First-principles data

LuFe2SiC (space group No. 63), spin polarisation off by r²SCAN → volumetric mass density 8.72 g/cm^3, E_coh per atom 5.57 eV per atom, density of states at the Fermi level 0.63 per eV per atom
SbOCl (space group No. 129) by r2SCAN+rVV10 → volumetric mass density 5.42 g/cm^3, decomposition energy ΔEd (compound minus competing phases) 29 meV atom⁻¹, E_coh per atom 3.63 eV per atom [expt.: SbOCl (P21/c): density 4.36 g/cm³ (single crystal, X-ray density from cell, X-ray diffraction)]
InSbO4 (space group No. 109) by r2SCAN+rVV10 → volumetric mass density 6.83 g/cm^3, E_coh per atom 4.56 eV per atom [expt.: InSbO4 (monoclinic): density 6.89 g/cm³]
AlOCl (space group Pmmn) by r²SCAN → volumetric mass density 2.85 g/cm^3, decomposition energy ΔEd (compound minus competing phases) -1 meV atom⁻¹, E_coh per atom 5.20 eV per atom [expt.: density 2.6 g/cm³ (powder, X-ray density, X-ray diffraction)]
YIr2Si2 (space group P4/nmm) by r²SCAN → volumetric mass density 10.61 g/cm^3, E_coh per atom 6.68 eV per atom, density of states at the Fermi level 0.421 per eV per atom
HfSn(PO4)2 (space group C2/c) by r²SCAN → volumetric mass density 4.42 g/cm^3, decomposition energy ΔEd (compound minus competing phases) 21 meV atom⁻¹, E_coh per atom 5.89 eV per atom
Ba2SmInTe5 (space group No. 36) by r2SCAN+rVV10 → volumetric mass density 5.91 g/cm^3, decomposition energy ΔEd (compound minus competing phases) -14 meV atom⁻¹
ScAlCS (space group No. 186) by r²SCAN → volumetric mass density 3.23 g/cm^3, decomposition energy ΔEd (compound minus competing phases) 117 meV atom⁻¹, E_coh per atom 5.64 eV per atom